Computed values

Crystal	Symmetry	Case	Functional	Remark	Result
Si	#227	vacancy-type Frank partial with interstitial Si at its core,, Burgers vector 1/3⟨111⟩, line along ⟨110⟩, fault plane (111), core structure: 5/7 ring, with every atom fourfold, one defect per 15.4 Å of line	r²SCAN	not checked against measurements	(+2/+1) transition level above the bulk valence band maximum for the defect in bulk material 0.42 eV; (+1/0) transition level above the bulk valence band maximum for the defect in bulk material 0.47 eV
AsGa	#216	substitutional P on the Ga site at the As-core 30° Shockley partial, Burgers vector 1/6⟨112⟩, line along ⟨110⟩, glide plane (111), core structure: glide set, with its core atoms paired along the line, one defect per 16.0 Å of line	r²SCAN	not checked against measurements	charge transition level ε(0/-2) at the dislocation core, relative to the bulk VBM 0.59 eV; (+2/+1) transition level above the bulk valence band maximum for the defect in bulk material 0.45 eV; (+1/0) transition level above the bulk valence band maximum for the defect in bulk material 0.73 eV
BN	#216	substitutional Ni on the B site at a perfect screw dislocation, 1/2⟨110⟩ Burgers vector, ⟨110⟩ line direction, most stable core configuration found, defect spacing 10.2 Å along the line	r²SCAN	not checked against measurements	charge transition level ε(0/-1) at the dislocation core, relative to the bulk VBM 2.27 eV; (+1/0) transition level above the bulk valence band maximum for the defect in bulk material 0.15 eV; (0/-1) transition level above the bulk valence band maximum for the defect in bulk material 2.45 eV; (-1/-2) transition level above the bulk valence band maximum for the defect in bulk material 4.43 eV
AlAs	#216	Be substituting for Al at the Al core of a 90° Shockley partial, Burgers vector 1/6⟨112⟩, line along ⟨110⟩, glide plane (111), core structure: glide set, with the double-period reconstruction, one defect per 16.1 Å of line	HSE06 on r2SCAN geometries	not checked against measurements; includes the potential of a charged line, which depends on the cell	charge transition level ε(+1/-1) at the dislocation core, relative to the bulk VBM 1.59 eV
CSi	#216	substitutional Mg on the Si site at the C-core 30° Shockley partial, Burgers vector 1/6⟨112⟩, line along ⟨110⟩, glide plane (111), core structure: glide set, with its core atoms paired along the line, one defect per 12.3 Å of line	r²SCAN	not checked against measurements	charge transition level ε(0/-1) at the dislocation core, relative to the bulk VBM 0.68 eV; charge transition level ε(-1/-2) at the dislocation core, relative to the bulk VBM 1.49 eV; (+1/0) transition level above the bulk valence band maximum for the defect in bulk material 0.21 eV; (0/-1) transition level above the bulk valence band maximum for the defect in bulk material 0.53 eV; (-1/-2) transition level above the bulk valence band maximum for the defect in bulk material 1.00 eV
C	#227	90° Shockley partial dislocation with an Na interstitial, Burgers vector 1/6⟨112⟩, line along ⟨110⟩, glide plane (111), core structure: glide set, with the double-period reconstruction, one defect per 10.1 Å of line	HSE06 on r2SCAN geometries	not checked against measurements	(0/-1) transition level above the bulk valence band maximum for the defect in bulk material 4.44 eV
InP	#216	Mg substituting for In at the In core of a 30° Shockley partial, Burgers vector 1/6⟨112⟩, line along ⟨110⟩, glide plane (111), core structure: glide set, with its core atoms paired along the line, one defect per 16.7 Å of line	r²SCAN	not checked against measurements; includes the potential of a charged line, which depends on the cell	charge transition level ε(+1/-1) at the dislocation core, relative to the bulk VBM 0.87 eV
AlN	#186	interstitial Na at the threading mixed (a+c) dislocation, b = 1/3⟨11-23⟩, line direction [0001], slip plane (1-100), lowest-energy core found, one defect every 10.0 Å along the line	r²SCAN	not checked against measurements	charge transition level ε(+1/-1) at the dislocation core, relative to the bulk VBM 2.48 eV; charge transition level ε(-1/-2) at the dislocation core, relative to the bulk VBM 3.20 eV; charge transition level ε(-2/-3) at the dislocation core, relative to the bulk VBM 3.21 eV; (+1/-1) transition level above the bulk valence band maximum for the defect in bulk material 4.78 eV
GaP	#216	H interstitial at the P-core Lomer dislocation, Burgers vector 1/2⟨110⟩, line along ⟨110⟩, glide plane (001), core structure: 5/7 ring, one defect per 15.4 Å of line	r²SCAN	not checked against measurements; includes the potential of a charged line, which depends on the cell; the crystal between the cell's cores is strongly sheared	charge transition level ε(+1/-1) at the dislocation core, relative to the bulk VBM 0.51 eV
GaSb	#216	Mg substituting for Ga at the Ga core of a 30° Shockley partial, Burgers vector 1/6⟨112⟩, line along ⟨110⟩, glide plane (111), core structure: glide set, with its core atoms paired along the line, one defect per 17.3 Å of line	HSE06 on r2SCAN geometries	not checked against measurements; includes the potential of a charged line, which depends on the cell; an electronic state is unsure	charge transition level ε(+1/-1) at the dislocation core, relative to the bulk VBM 0.18 eV